RbSnBrF2 in P21/m by HSE -> calculated band gap 3.91 eV
lithium strontium antimonide LiSrSb in Pnma by HSE -> calculated band gap 1.16 eV